Calculations on the (100) surface of CaGa2SiN4 (space group I-42m) (12.3 Å film) with DFT (LDA) yield an electron affinity (EA) of 5.1 eV.